Computed values

When KLiO (Cmce) (applied [100]–[010] shear of +1.5%) is calculated with r2SCAN, the energy difference ΔE with respect to the unstrained lattice is 0.021 meV atom⁻¹ and the tangential stress is 0.050 GPa.
We ran GLLB-SC on MgCN2 (R-3m) (at 8 GPa) (remark: doubtful: the differences between the cells may be largely numerical noise or rounding) and found that its effective mass of electrons is 1.07 m_e.
When K2SrIn (P4/mmm) is calculated with PET-OMat-S (machine-learned potential), the G_VRH is 4.09 GPa, the VRH-averaged elastic modulus E is 10.48 GPa, the c11 is 14.21 GPa, the c12 is 3.14 GPa, the c13 is 6.59 GPa and the c33 is 10.34 GPa.
When rhenium diboride (P63/mmc) is calculated with HISS (remark: without LO-TO splitting), the top zone-centre optical mode is 847 cm⁻¹.
When NaCaAt3 (P63/mmc) (at 1 GPa) is calculated with HSE06, the computed smallest valence-to-conduction band gap at the same k-point is 2.390 eV.
We ran r2SCAN on costibite CoSbS (Pmn21) (remark: without LO-TO splitting) and found that its top zone-centre optical mode is 347 cm⁻¹.
When ScAlCO (P63mc) (uniaxial strain ε = +0.8% along [1-100]) is calculated with r2SCAN, the min. optical phonon freq. at Γ (imag. as negative) is 127.9 cm⁻¹, the κ_l,avg (300 K) is 26.29 W m⁻¹ K⁻¹, the κ_lat ⊥ c at 300 K is 27.79 W m⁻¹ K⁻¹, the lattice contribution to the c-axis thermal conductivity at 300 K is 23.27 W m⁻¹ K⁻¹ and the directionally averaged lattice thermal conductivity at 300 K without isotope scattering is 26.30 W m⁻¹ K⁻¹.
When LaIrZn (P-6m2) is calculated with PBEsol, the isotropically averaged Drude plasma energy is 3.332 eV, the intraband plasma energy for polarisation parallel to the basal plane is 3.595 eV, the c-axis unscreened plasma energy is 2.729 eV, the directionally averaged resistivity–mean free path product is 21.85 10⁻¹⁶ Ω m², the resistivity–mean free path product in the basal plane is 19.04 10⁻¹⁶ Ω m² and the ρ_0λ along c is 30.98 10⁻¹⁶ Ω m².
When La2SnTe (R-3m) is calculated with PET-OMat-S (machine-learned potential), the c44 is 37.33 GPa, the Poisson's ratio ν_H in the Hill approximation is 0.292, the isotropic aggregate V_P is 3.472 km s⁻¹, the transverse sound velocity v_t of the polycrystalline aggregate is 1.882 km s⁻¹ and the Debye temperature derived from elastic moduli is 190.7 K.
When VPd (P4/mmm) is calculated with MACE-MPA-0 (machine-learned potential), the c44 is 103.7 GPa, the Poisson's ratio ν_H in the Hill approximation is 0.310, the isotropic aggregate V_P is 5.540 km s⁻¹, the transverse sound velocity v_t of the polycrystalline aggregate is 2.906 km s⁻¹ and the Debye temperature derived from elastic moduli is 399.7 K.
We ran PBEsol on ScNb2Ru3 (P4/mmm) and found that its c44 is 76.70 GPa, its isotropically averaged Drude plasma energy is 3.927 eV, its intraband plasma energy for polarisation parallel to the basal plane is 4.439 eV, its c-axis unscreened plasma energy is 2.616 eV, its directionally averaged resistivity–mean free path product is 12.94 10⁻¹⁶ Ω m² and its resistivity–mean free path product in the basal plane is 10.12 10⁻¹⁶ Ω m².
When Cu2ZnBr4 (P-42m) is calculated with PBEsol, the incompressibility is 28 GPa.